crystal	space group	system	theory	remark	surface energy σ [J/m2]
Ba$_{2}$CuGe$_{2}$O$_{7}$(100) surface	No. 113	4.2-Å-thick slab	r2SCAN	-	0.84
AlCaGa$_{2}$InIr(001) surface	No. 51	14.2-Å-thick slab	r2SCAN	-	1.06
MnO$_{4}$Ti(100) surface	No. 119	3.7-Å-thick slab	SevenNet-l3i5 (machine-learned potential)	-	0.50
TlPtAsO6	P312	(11-20) surface, 7.6 Å film	HSE06	-	1.44
AgRu$_{5}$Y$_{6}$(001) surface	No. 71	14.3-Å-thick slab	PET-MAD-S 1.6 (machine-learned potential)	-	1.74
BiGa$_{2}$Ge(110) surface	No. 122	4.2-Å-thick slab	r2SCAN+SOC	doubtful: it includes the strain energy of another functional's geometry	0.53
AsCoNi(110) surface	No. 216	5.7-Å-thick slab	r2SCAN	-	1.49
Pt$_{3}$RuY$_{4}$(110) surface	No. 123	9.7-Å-thick slab	PET-OMat-S (machine-learned potential)	-	1.08
caesium hexafluorotitanate(110) surface	No. 225	12.7-Å-thick slab	PBEsol	-	0.12
NbTi(101) surface	No. 129	11.6-Å-thick slab	r2SCAN	-	2.20
ordered Mg$_{0.5}$Cd$_{0.5}$S(100) surface	No. 115	14.2-Å-thick slab	r2SCAN	-	0.57
Ba$_{3}$NSn(11-20) surface	No. 194	11.3-Å-thick slab	r2SCAN+SOC	doubtful: it includes the strain energy of another functional's geometry	0.52